DFT results

## wurtzite GaN [P63mc], F on N's site next to S on N's site, net spin 0 μB at charge +3 and 1 μB at charge +2, in a metastable form at charge +3
DD-r2SCAN results
remark: one charge is never the lowest (negative U); the pair isn't bound at some charges; one vibration describes it poorly; from an extrapolated curve; such barriers missed their lab check, and real ones can be far lower
classical capture barrier from the configuration-coordinate curves (electron capture at charge +3): 0.00 eV
Marcus capture barrier (electron capture at charge +3): 0.00 eV
Marcus capture barrier (hole capture at charge +2): 0.12 eV

## oxygen-vacancy–sulfur complex near the interface of an amorphous HfO2 film on amorphous In3GaZn2O8, 0.1 Å into the amorphous HfO2 from interface 1
HISS results
remark: one site in one model; a lower state of another sort isn't counted; a lower structure may be missing; includes a wider rearrangement of the stack; not checked against measurements
passivation reaction energy (negative if exothermic) exchanging atoms with orthorhombic S8 (Fermi level at mid-gap of amorphous In3GaZn2O8): 0.15 eV
passivation reaction energy (negative if exothermic) from H2S, releasing H2 (Fermi level at mid-gap of amorphous In3GaZn2O8): 0.64 eV

## gas-phase abstraction reaction of Al(C2H5)3 with NH2 to give Al(CH3CH)(C2H5)2 and NH3
PW6B95-D3(BJ)//ωB97X-D3(BJ) results
reaction enthalpy at 298 K: -62.9 kJ/mol

## [VO(C4H4O6)(H2O)3] (solvent: water), distorted octahedral, doublet, ligand bound by 1 alcohol O and 1 carboxyl O, protonated at alcohol O and carboxyl O; ligand, in any protonation state: L-tartrate
B3LYP-D4/C-PCM with no outer waters results
highest harmonic wavenumber: 3813 cm-1

## gas-phase reaction Y(SiH3)3 → Y(SiH3)2 + SiH3
PBE0-D3(BJ) results
remark: not checked against measurements
reaction entropy at 298 K and 1 bar: 138 J/(mol K)

## amorphous CaMgSi2O6, reaction Si-O + NH3 → Si-NH2 + H-O of one molecule with one Si-O bond, at one 1.7 Å bond picked for a low transition state, with the attacked Si bonded to 5 O, and the leaving O to 2 Si at an angle of 126° to the bond
r2SCAN+rVV10 results
remark: barely checked against measurements; a learned potential made the glass; other bonds change too; probably about 0.2 eV too low, to judge by coupled cluster on molecules; the search is unsure in glasses with a metal; includes the molecule's move from another atom, where it may react more easily
activation barrier (from the molecule's lowest state beside the bond): 0.60 eV

## cubic scandium trialuminide [#221], L12 structure, in shear on (001) along [100], other stresses relaxed
RPBE results
remark: past the first instability in r2SCAN
true shear stress (at 24.5% shear strain): 8.90 GPa
true shear stress (at 28% shear strain): 9.37 GPa
true shear stress (at 29.8% shear strain): 9.37 GPa

## alpha-aluminium oxide [#167], W interstitial (W_i), net spin 0 μB at charge 0 and 1 μB at charge -1
HSE06 results
remark: a lower electronic state was found; one charge is never the lowest (negative U); one vibration describes it poorly; such values missed their lab check
Huang Rhys factor (charge 0, from the geometry of charge -1): 66
effective phonon energy (charge 0, along the 0/-1 configuration coordinate): 43 meV
effective phonon energy (charge -1, along the 0/-1 configuration coordinate): 53 meV
emission width at 0 K (hole capture at charge -1): 0.52 eV